Calculated properties

Compound, Case, Functional, Remark, (+4/+2) charge transition level above the a-InGaZnO4 VBM [eV], (+4/+1) charge transition level above the a-InGaZnO4 VBM [eV]
"W replacing Ga, plus added H, near the interface of an amorphous SiO2 layer on amorphous InGaZnO4", "z = 2.7 Å into amorphous InGaZnO4, with z = 0 at interface 1", DFT (r2SCAN), one site in one model; one charge is only metastable; the glass itself may hold the carrier; the passivant doesn't stay bonded at the defect; includes a wider rearrangement of the stack; an unsure charge correction; its depth differs with its charge; the same calculation in HSE06 missed its lab check, 2.26, 2.18